formula & symmetry & method & D(EF) [per eV per atom] \\
\hline
Fe2CrGe & F-43m & DFT (r2SCAN) & 0.34 \\